| crystal | space group | case | method | remark | result |
|---|---|---|---|---|---|
| bcc tungsten (110) junction containing 3.5 silicon atoms per square nanometre at the interface | - | listed from the bottom up, close-packed rows parallel | LAK + Landauer transport | the same calculation in r2SCAN missed its lab check on sharp joins of pure metals; an idealized interface | area-specific resistance 1.02 fΩ m²; mean electron reflection probability 41.7 %; ballistic Landauer conductance per unit area 0.4079 ×10¹⁵ S/m² |
| CaPdCd2 | Pnma, no. 62 | r2SCAN structure, axes c < a < b | PBEsol + Boltzmann transport with a constant relaxation time | the same calculation in r2SCAN missed its lab check on Hall coefficients for a constant mean free path; the mean Hall coefficient's sign depends on the scattering that is assumed | ordinary RH (B ∥ a, B → 0, 295 K) -2.56 ×10⁻¹⁰ m³/C; ordinary Hall effect (OHE) coefficient in a weak b-axis magnetic field at 295 K (negative for electrons) -1.38 ×10⁻¹⁰ m³/C; ordinary weak-field Hall coefficient at 295 K with the field along the c axis (negative for electron-like carriers) 2.53 ×10⁻¹⁰ m³/C; orientation-averaged normal Hall coefficient at 295 K (low field, negative for n-type conduction) -0.469 ×10⁻¹⁰ m³/C |
| bare monoclinic HfO2(-111) | - | surface Hf atom (bonded to 6 O and H, and to Si of the adsorbate; 0.8 Å below the adsorbate-free surface's top heavy atom) beside reacted Si2H6 (split into SiH3 (on O) and SiH3 (on Hf)), coverage 0.76 per nm² | r2SCAN on r2SCAN+rVV10 geometries | other products may be lower | Hf Bader charge (ground state) 2.61 e; final-state partial charge on Hf from Bader analysis, including the charge of the core hole 2.73 e |
| C5H7O2 monoanion in an aqueous medium | - | singlet; ligand, in any protonation state: acetylacetonate | B3LYP-D4/C-PCM with 12 explicit outer waters | - | average number of hydrogen bonds donated to outer-sphere water molecules 0.0; avg. no. of H-bonds accepted from outer H₂O 5.3 |
| alpha-quartz SiO2 | P3_221, no. 154 | C incorporated on the O sublattice next to Ge incorporated on the Si sublattice, charge -2, atom: Ge with 3 O at 1.78 to 1.80 Å and 1 C at 1.81 Å, part of the defect | r2SCAN ΔSCF | such values missed their lab check | Ge 2p core-level shift with respect to Ge_Si in the 0 charge state -2.84 eV; initial-state Ge 2p binding-energy shift with respect to the Ge_Si defect with charge 0 -2.44 eV; final-state relaxation contribution to the Ge 2p BE shift (reference: Ge on the Si sublattice at charge 0) -0.40 eV |
| beta-Si3N4 | - | O incorporated on the N sublattice next to the O interstitial, in its lowest form at each charge | DFT (r2SCAN) | not checked against measurements | V_rel (q = 0) 3.0 Å3 |
| low-density amorphous structure of InGaZnO4 at 4.75 grams per cubic centimetre | - | O atom (bonded to 2 In and 1 Ga at 1.81 to 2.15 Å), defect-free, quenched sample 7 | DFT (r2SCAN) | such values missed their lab check; a learned potential made the glass | ¹⁷O quadrupole coupling constant (C_Q) -4.08 MHz; EFG asymmetry parameter η 0.72 |
| the aqueous half-reaction [Mn(NH3)3(H2O)3]³⁺ + e⁻ ⇌ [Mn(NH3)3(H2O)3]²⁺ | - | - | r2SCAN-D4/SMD//B3LYP-D4 with no outer waters and a literature proton hydration energy | the same calculation in ωB97M-V/SMD missed its lab check; the method's mean absolute error on like measurements is 0.26 V | standard reduction potential vs. SHE 0.88 V |
| Si | Fd-3m, no. 227 | Si-site In at the (111) ISF, charge -1, relative to its site in the bulk | HSE06 on r2SCAN geometries (VASP) | not checked against measurements | E_site at d = 0.4 Å from the fault center (hexagonal layer) -0.106 eV; E_site at d = 2.8 Å from the fault center (hexagonal layer) -0.070 eV |
| electron-induced dipolar dissociation of gaseous WOCl4(C2H4) into Cl⁻ and WOCl3(C2H4)⁺ | - | - | PBE0-D3(BJ)//ωB97X-D3(BJ) | not checked against measurements | thermochemical reaction threshold ΔE(0 K) 7.05 eV |
| beta-Ga2O3 | - | Os incorporated on the Ga sublattice, in its lowest form at each charge | hybrid DFT (HSE06) | the supercell may bias an open shell's anisotropy; not checked against measurements | lowest diagonal component of the elastic dipole tensor in its principal axes, for charge state +2 and a Fermi level at the valence band edge (positive if it swells the crystal) 2.3 eV; intermediate principal value of the elastic dipole tensor (positive = expansive) for charge state +2, Fermi level at the VBM 5.6 eV; maximum principal elastic dipole, charge +2, EF − E_VBM = 0 (positive for expansion) 6.0 eV |
| In2O3 in the amorphous phase | - | O atom (bonded to 4 In at 2.23 to 2.26 Å), defect-free, quenched sample 4 | r2SCAN with semicore states | such values missed their lab check; a learned potential made the glass | ¹⁷O quadrupole coupling constant (C_Q) -1.96 MHz |
| Al2O3-covered, arsenic-terminated In0.5Ga0.5As(001) | - | In atom (bonded to 4 As at 2.58 to 2.84 Å; 2.3 Å into the In0.5Ga0.5As from the interface) in a stack | HSE06 ΔSCF | atoms' shifts narrowly missed their lab check; one small model of the interface; the alloy is an ordered stand-in | In 3d XPS peak shift toward higher binding energy from the average position inside the In0.5Ga0.5As 0.18 eV |
| gaseous Co(CO)4⁺ | - | triplet, cation of: tetracarbonylcobalt | ωB97X-D3(BJ) | a ground state's spin is unsure | zero-point vibrational energy 0.832 eV |
| Heusler LuCu2In | Fm-3m | - | r2SCAN + spin-orbit coupling + Boltzmann transport | the same calculation in r2SCAN missed its lab check | phonon contribution to the electrical resistivity at 295 K 14.2 micro-ohm cm; phonon contribution to the electrical resistivity at 373 K 18.0 micro-ohm cm; phonon contribution to the electrical resistivity at 673 K 31.9 micro-ohm cm |
| the gas-phase dissociation Cu(acac)(CO) → Cu(acac) + CO | - | acac: acetylacetonato | B2GP-PLYP-D3(BJ)//ωB97X-D3(BJ) | not checked against measurements | BDE(0 K) 1.73 eV |
| gas-phase dissociative electron attachment e⁻ + Ru(cod)(CO) → Ru(CO)⁻ + cod | - | cod: 1,5-cyclooctadiene | r2SCAN-D4//ωB97X-D3(BJ) | not checked against measurements | thermochemical reaction threshold ΔE(0 K) 1.72 eV |
| amorphous In-Ga-Zn oxide (In:Ga:Zn = 1:3:2) | - | Zn atom (neighbours O at 1.92, 2.01, 2.03 and 2.25 Å; H at 1.60 Å; nearest metal Zn at 2.81 Å; 1.6 Å from the defect) at interstitial H (charge 0; as H on metal; nearest metals Zn at 1.6 Å, Ga at 2.5 Å, Zn at 2.8 Å, Ga at 3.0 Å and In at 3.2 Å) | HSE06 on r2SCAN geometries | a learned potential made the glass; the structure isn't a minimum in HSE06; the isotropic part lacks core polarization; this form is never the stable one in HSE06 | isotropic value of the ⁶⁷Zn hyperfine A tensor 24.6 MHz; ⁶⁷Zn hyperfine tensor eigenvalue closest to zero 0.1 MHz; ⁶⁷Zn hyperfine coupling Ayy (intermediate-magnitude principal value) 18.6 MHz; ⁶⁷Zn hyperfine coupling Azz (largest-magnitude principal value) 55.0 MHz |
| gas-phase dissociation SnCl2(OMe) → SnCl(OMe) + Cl | - | - | ωB97M-V//ωB97X-D3(BJ) | not checked against measurements | BDE(0 K) 1.79 eV |
| BH3* on Rh(111) | - | - | r2SCAN+rVV10//rev-vdW-DF2 | the same calculation in rev-vdW-DF2 missed its lab check on binding energies; the slab's lower magnetic state isn't used | free energy of adsorption with harmonic vibrational contributions at 200 °C and 10 Pa -1.90 eV; free energy of adsorption with harmonic vibrational contributions at 300 °C and 10 Pa -1.65 eV; free energy of adsorption with harmonic vibrational contributions at 400 °C and 10 Pa -1.41 eV |
| zinc-blende Si0.5Ge0.5 | - | B incorporated on the Ge sublattice next to a vacant Si site, an ordered alloy, charge 0, spin 1/2, about Cs symmetry, nucleus: Ge with 4 Si at 2.40 to 2.41 Å, 3.95 Å from the atom with the most spin, mean of 2 alike | hybrid DFT (HSE06) | the isotropic part lacks core polarization | germanium-73 hyperfine tensor eigenvalue closest to zero -9.18 MHz; ⁷³Ge A-tensor principal component (second largest in magnitude) -9.57 MHz; principal ⁷³Ge HFCC of greatest magnitude -15.8 MHz |
| Ru | P63/mmc | H migration by the interstitial mechanism, at the highest saddle for diffusion along [001], H next to 3 Ru | DFT (r2SCAN) | rough, from a coarse k-mesh | relaxation volume ΔV_rel 3.2 Å3 |
| interstitial Cl in a stack of amorphous HfO2 between TiN(001) electrodes with 5.2 more O per nm² | - | 2.3 Å from the electrode's outer plane at interface 1, 8.6×10¹³ per cm² | DFT (r2SCAN) | one site in one model; the defect moves or rebonds away from this site | ΔN_Bader of the electrode due to the defect (positive for electrons gained) -0.64; minimum bond length at the Cl atom (Cl–Ti bond) 2.43 Å; Bader charge on Cl -0.69 e |
| SiCl3CH2CHCH2 adsorbed on the (111) facet of CoSi2 with Si as the terminating layer | - | - | optB88-vdW//rev-vdW-DF2 | the same calculation in rev-vdW-DF2 missed its lab check | surface binding energy of the adsorbate, Eb (negative if bound) -0.71 eV; formation energy (gas-phase reference states: CH4, SiH4, HCl, H2) -0.40 eV |